{"formula": "a-SiO2 with an OH site density of 4.1 sites/nm²", "case": "(cyclopentadienyl)tris(dimethylamido)hafnium adsorbed on a full inhibitor layer of acetic acid (bound by AcOH + OH* → C2H3O2* + H2O; 3.4 per nm²), 1.45 nm² supercell", "xc": "transition-state theory on optB88-vdW//r2SCAN+rVV10", "remark": "not checked against measurements; one patch of a glass that a learned potential made; the slab has a lower form; with estimated vibrations", "molecular desorption activation energy from the local Arrhenius slope at 250 °C [eV]": 0.91, "log10(k_des/s⁻¹) for molecular desorption at 150 °C": 8.2, "log10(k_des/s⁻¹) for molecular desorption at 250 °C": 10.3, "log10(k_des/s⁻¹) for molecular desorption at 350 °C": 11.7}
{"formula": "amorphous Si3N4 with 4.3 NH2 and 4.3 NH per nm²", "case": "Mo(CO)6 adsorbed on a full inhibitor layer of benzenethiol (bound by PhSH + NH2* → C6H5S* + NH3; 3.4 per nm²), 1.16 nm² cell", "xc": "transition-state theory on HSE06-D3(BJ)//r2SCAN+rVV10", "remark": "not checked against measurements; one patch of a glass that a learned potential made; the slab has a lower form; with estimated vibrations", "molecular desorption activation energy from the local Arrhenius slope at 250 °C [eV]": 0.39, "log10(k_des/s⁻¹) for molecular desorption at 150 °C": 11.7, "log10(k_des/s⁻¹) for molecular desorption at 250 °C": 12.7}